Calculated properties

DFT (PBE) run on L12 Ni3Pt in Pm-3m finished: density of states within about 0.2 eV of the Fermi level = 1.604 states/eV per atom, spin polarisation near the Fermi level = -70.88 %, shear modulus (Hill average) = 92.84 GPa, Young's modulus (Hill average) = 242.1 GPa, elastic constant C11 = 287.0 GPa, elastic constant C12 = 165.3 GPa
optB86b-vdW run on hcp Ru in P63/mmc finished: density of states within about 0.2 eV of the Fermi level = 0.788 states/eV per atom, mean Fermi velocity = 6.870 10⁵ m/s
DFT (PBEsol) run on rhombohedral Sb in R-3m (remark: doubtful) finished: density of states within about 0.2 eV of the Fermi level = 0.090 states/eV per atom
DFT (PBEsol) run on CoPd5Br2, isolated sheet, on the lattice of CoPd5I2 finished: density of states within about 0.2 eV of the Fermi level = 1.233 states/eV per atom, spin polarisation near the Fermi level = -57.77 %, largest spin moment on one atom = 2.315 μB
DFT (PBE) run on NbMoS3Se, isolated sheet, -0.75% uniaxial strain along a shortest lattice vector finished: density of states within about 0.2 eV of the Fermi level = 0.476 states/eV per atom, energy relative to the unstrained cell = 0.590 meV/atom, uniaxial stress, positive in tension = -0.794 N/m
revPBE run on NiMo in P4/mmm finished: density of states within about 0.2 eV of the Fermi level = 1.113 states/eV per atom, mean Fermi velocity = 3.736 10⁵ m/s, Drude plasma energy (mean over directions) = 6.577 eV, Drude plasma energy (in the basal plane) = 6.990 eV, Drude plasma energy (along c) = 5.663 eV, resistivity times mean free path, ρλ (mean over directions) = 5.657 10⁻¹⁶ Ω m²
DFT (PBEsol) run on WMoSi4 in Cmmm, +3% biaxial strain in the (100) plane finished: density of states within about 0.2 eV of the Fermi level = 0.113 states/eV per atom, energy relative to the unstrained cell = 39.42 meV/atom, mean in-plane stress, positive in tension = 14.54 GPa
DFT (PBEsol) run on NiO in P4/nmm finished: density of states within about 0.2 eV of the Fermi level = 0.834 states/eV per atom
DFT (PBE) run on ZrNb2TiSi4 in Pmm2, at 10 GPa finished: density of states within about 0.2 eV of the Fermi level = 0.525 states/eV per atom
WC run on AlCu in Pm-3m finished: density of states within about 0.2 eV of the Fermi level = 0.317 states/eV per atom, mean Fermi velocity = 8.967 10⁵ m/s
PW91 run on LaTiAl4 in P6/mmm, +4.5% uniaxial strain along [11-20] finished: density of states within about 0.2 eV of the Fermi level = 0.678 states/eV per atom
MS2 run on Rh2Sb in Fm-3m finished: density of states within about 0.2 eV of the Fermi level = 0.392 states/eV per atom, mean Fermi velocity = 7.544 10⁵ m/s
DFT (PBE) run on Si2GeSn in P3m1, -1.2% biaxial strain in the (10-10) plane finished: density of states within about 0.2 eV of the Fermi level = 0.029 states/eV per atom, energy relative to the unstrained cell = 3.349 meV/atom, mean in-plane stress, positive in tension = -1.773 GPa
DFT (PBEsol) run on SrSc2PbO6 in P4/mmm, at 9 GPa finished: density of states within about 0.2 eV of the Fermi level = 0.967 states/eV per atom
DFT (PBEsol) run on WGeSi in I4mm, at 3 GPa finished: density of states within about 0.2 eV of the Fermi level = 0.151 states/eV per atom, mean Fermi velocity = 5.068 10⁵ m/s
DFT-LDA run on TaRuCN in P4/mmm finished: density of states within about 0.2 eV of the Fermi level = 0.647 states/eV per atom, mean Fermi velocity = 4.096 10⁵ m/s